Simulation summary

Cd₂ZnTe₃ (space group Cmc2₁, no. 36) by HSE06@PBE -> computed min. direct gap 1.641 eV
(110) PbSnO₂ surface (space group Imma, no. 74), t_film = 3.9 Å by HSE06@PBE -> computed min. direct gap 2.469 eV